Task: estimate the hybrid DFT (HSE06) result for the (10-10) face of GdPt2In (space group P6_3/mmc, hexagonal) (3.9 Å thick film).
Answer: density of states within about 0.2 eV of the Fermi level 0.476 states/eV per atom and largest spin moment on one atom 7.102 μB